crystal & symmetry & functional & remark & result \\
\hline
CrMn$_2$Te$_3$ & No. 12 & MACE-MPA-0 (machine-learned potential) & without LO-TO splitting & highest zone-center phonon 164 cm-1 \\
GeTiO$_3$ & No. 221 & DFT (PBE) & - & bulk modulus 181 GPa \\